Computed values

Task: estimate the r2SCAN result for Hf₂Mo₃N₆W (P3m1) (-0.8% strain applied along the [0001] axis).
Answer: density of states within about 0.4 eV of the Fermi level 0.388 states/eV per atom, energy relative to the unstrained cell 1.300 meV/atom and uniaxial stress, positive in tension -4.773 GPa

Task: estimate the LAK result for Pt8GeSi7 (Pm).
Answer: density of states within about 0.4 eV of the Fermi level 0.231 states/eV per atom

Q: What does r2SCAN give for o-PRuZr (+0.5% strain applied along the [001] axis)?
A: The density of states within about 0.4 eV of the Fermi level is 0.522 states/eV per atom, the energy relative to the unstrained cell is 0.363 meV/atom and the uniaxial stress, positive in tension is 1.393 GPa.

Q: What does PBE give for WTa3O8 (Pmmm) (-0.8% uniaxial strain along [100])?
A: The density of states within about 0.4 eV of the Fermi level is 0.425 states/eV per atom, the energy relative to the unstrained cell is 0.759 meV/atom and the uniaxial stress, positive in tension is -2.503 GPa.

Task: estimate the rVV10 result for Hf₃Se₅Te₃W (P3m1) (keeping the WMo₃Se₅Te₃ lattice).
Answer: density of states within about 0.4 eV of the Fermi level 0.455 states/eV per atom

Q: What does LDA give for Mo3ReS8 (Pmm2) (-0.8% biaxial strain in the (010) plane)?
A: The density of states within about 0.4 eV of the Fermi level is 0.252 states/eV per atom.

Q: What does r2SCAN give for CHf₅N₅Zr (Cm) (uniaxial [001] strain of -2.4%, laterally clamped)?
A: The density of states within about 0.4 eV of the Fermi level is 0.267 states/eV per atom and the uniaxial stress, positive in tension is -12.75 GPa.

Q: What does WC give for AlCr₄S₈ (F4̄3m)?
A: The density of states within about 0.4 eV of the Fermi level is 0.493 states/eV per atom, the spin polarisation near the Fermi level is -22.34 % and the largest spin moment on one atom is 0.215 μB.

Q: What does optB88-vdW give for SrMg2 (Fd-3m)?
A: The density of states within about 0.4 eV of the Fermi level is 0.756 states/eV per atom.

Q: What does LDA give for CoSb₂ (Pa3̄)?
A: The density of states within about 0.4 eV of the Fermi level is 0.899 states/eV per atom.

Q: What does PBE give for FeNi₆Pt (Cmcm)?
A: The density of states within about 0.4 eV of the Fermi level is 1.124 states/eV per atom, the spin polarisation near the Fermi level is -56.71 % and the largest spin moment on one atom is 2.854 μB.

Q: What does r2SCAN give for Al₃C₃Ti (P6₃/mmc) (remark: doubtful: the average over energy may be far from the value at the Fermi level itself, and can even change the other way)?
A: The density of states within about 0.4 eV of the Fermi level is 0.214 states/eV per atom.

Q: What does LDA give for Mn2AuZn (P4/mmm) (+2% uniaxial strain along [110])?
A: The density of states within about 0.4 eV of the Fermi level is 0.768 states/eV per atom and the largest spin moment on one atom is 3.203 μB.

Q: What does r2SCAN give for W2Mo5N7 (P-6m2) (+3% biaxial strain in the (0001) plane, other dimensions held)?
A: The density of states within about 0.4 eV of the Fermi level is 0.612 states/eV per atom and the mean in-plane stress, positive in tension is 21.91 GPa.

Q: What does PBE give for CdSe₆SiW₆ (P6̄)?
A: The density of states within about 0.4 eV of the Fermi level is 0.341 states/eV per atom.

Task: estimate the PBE result for MoNbSi₆Ta (P222₁) (ordering with P2221 symmetry, 0% of pairs unlike).
Answer: density of states within about 0.4 eV of the Fermi level 0.296 states/eV per atom and energy relative to the P2 order -5.768 meV/atom

Task: estimate the PBE result for Nb₃O₈W (C2/m) (+0.75% strain applied along the [010] axis) (remark: doubtful: the average over energy may be far from the value at the Fermi level itself, and can even change the other way).
Answer: density of states within about 0.4 eV of the Fermi level 0.473 states/eV per atom

Task: estimate the PBEsol result for N₃Ti₂Zr (C2/m) (+2.4% biaxial strain parallel to (010), zero out-of-plane strain).
Answer: density of states within about 0.4 eV of the Fermi level 0.412 states/eV per atom, energy relative to the unstrained cell 22.49 meV/atom and mean in-plane stress, positive in tension 14.10 GPa

Q: What does PW91 give for Cu₂FeSe₄Sn (Fmm2) (under biaxial strain of -2.4% in the (100) plane)?
A: The density of states within about 0.4 eV of the Fermi level is 0.409 states/eV per atom and the largest spin moment on one atom is 2.979 μB.

Task: estimate the PBEsol result for GaVC2 (P3m1) (+1% biaxial strain in the (0001) plane) (remark: doubtful: the average over energy may be far from the value at the Fermi level itself, and can even change the other way).
Answer: density of states within about 0.4 eV of the Fermi level 0.368 states/eV per atom

Q: What does LAK give for Hf₃N₆Ti₂Zr (Pm) (under biaxial strain of +1.5% in the (001) plane)?
A: The density of states within about 0.4 eV of the Fermi level is 0.362 states/eV per atom.

Task: estimate the WC result for Mo7CrN8 (P3m1) (+1.2% biaxial strain in the (0001) plane) (remark: doubtful: the average over energy may be far from the value at the Fermi level itself, and can even change the other way).
Answer: density of states within about 0.4 eV of the Fermi level 0.428 states/eV per atom

Q: What does PBEsol give for AlPb₆SnZr₁₀ (P3̄1m) (+1.5% strain applied along the [112̄0] axis)?
A: The density of states within about 0.4 eV of the Fermi level is 0.613 states/eV per atom, the energy relative to the unstrained cell is 2.557 meV/atom and the uniaxial stress, positive in tension is 2.477 GPa.

Q: What does r2SCAN+rVV10 give for Al₉Ir₂ (P2₁/c) (uniaxial [001] strain of -3.6%, laterally clamped)?
A: The density of states within about 0.4 eV of the Fermi level is 0.196 states/eV per atom.